Simulation summary

reaction of SiCl(CH3)2(OCH3) with CH3OH to form SiCl(CH3)(OCH3)2 and CH4 in the gas phase
functional: CCSD(T)//ωB97X-D3(BJ)
remark: the same calculation in ωB97M-V missed its lab check on activation energies
enthalpic barrier at 298 K from infinitely separated reactants along the singlet reaction path: 157.9 kJ mol⁻¹

the gas-phase ligand exchange WH(O)2Cl + SiH4 → WH2(O)2 + SiH3Cl
functional: r2SCAN-D4//ωB97X-D3(BJ)
remark: not checked against measurements
enthalpic barrier at 298 K from infinitely separated reactants along the singlet reaction path: 96.4 kJ mol⁻¹